Calculated properties

Co3Zn (space group P4/mmm) | SOGGA | ΔE_f: 0.0 eV per atom
La3Cu (space group Pnma) | HSE | ΔE_f: -0.1 eV per atom
Mn2Zr2CGe2 (space group I4/mmm) | r²SCAN | ΔE_f: -0.6 eV per atom
Cd6Te5Se (space group Cm) | LDA (remark: doubtful: it includes the strain energy of another functional's geometry) | ΔE_f: -0.2 eV per atom